DFT results

Ba2SrSiO5 [I4/mcm] by HSE03 (remark: doubtful: it includes the strain energy of another functional's geometry) → energy of mixing from Ba3SiO5 and Sr3SiO5 in the I4/mcm structure 54.55 meV/atom